Calculated properties

rev-vdW-DF2 gives CHF2 adsorbed on Ir(211) a smallest bond length between C of the adsorbate and Ir of the surface of 2.04 Å, a longest fluorine-carbon bond length in the adsorbate of 1.47 Å and an internal C-H bond length of the adsorbate of 1.10 Å.